Calculated properties

r2SCAN run on sulvanite-type NbCu₃S₄, temperature: 300, carriers: holes, doping: 19 finished: AMSET peak σS² along the most favorable axis divided by σS² along the least favorable axis at equal p-type doping and 300 K = 1.0, figure of merit zT at 300 K and optimal hole doping, using an assumed value of κ_l = 0.43, deformation potential constant for holes = 0.5 eV, high-frequency dielectric constant used as input to AMSET = 6.1, static relative permittivity supplied to AMSET = 6.4
r2SCAN run on rock-salt BaO, temperature: 300, carriers: holes, doping: 19 finished: AMSET peak σS² along the most favorable axis divided by σS² along the least favorable axis at equal p-type doping and 300 K = 1.0, figure of merit zT at 300 K and optimal hole doping, using an assumed value of κ_l = 0.55, deformation potential constant for holes = 2.9 eV, high-frequency dielectric constant used as input to AMSET = 3.9, static relative permittivity supplied to AMSET = 59.6, effective polar optical phonon energy ħω_po = 50 meV
r2SCAN run on Be₂Ge₂AsP₃ (C2, no. 5), temperature: 300, carriers: holes, doping: 19 finished: AMSET peak σS² along the most favorable axis divided by σS² along the least favorable axis at equal p-type doping and 300 K = 1.2, deformation potential constant for holes = 1.8 eV, high-frequency dielectric constant used as input to AMSET = 10.0, static relative permittivity supplied to AMSET = 11.1, effective polar optical phonon energy ħω_po = 43 meV, longitudinal modulus used as AMSET input = 178 GPa
r2SCAN run on AlCdSbTe (R3m, no. 160), temperature: 300, carriers: holes, doping: 19 finished: AMSET peak σS² along the most favorable axis divided by σS² along the least favorable axis at equal p-type doping and 300 K = 1.1, figure of merit zT at 300 K and optimal hole doping, using an assumed value of κ_l = 0.27, deformation potential constant for holes = 2.2 eV, high-frequency dielectric constant used as input to AMSET = 9.0, static relative permittivity supplied to AMSET = 11.4
r2SCAN run on BeCdS₂ (Pna2₁, no. 33), temperature: 300, carriers: holes, doping: 19 finished: AMSET peak σS² along the most favorable axis divided by σS² along the least favorable axis at equal p-type doping and 300 K = 1.8, figure of merit zT at 300 K and optimal hole doping, using an assumed value of κ_l = 0.25, deformation potential constant for holes = 1.6 eV, high-frequency dielectric constant used as input to AMSET = 5.3, static relative permittivity supplied to AMSET = 8.8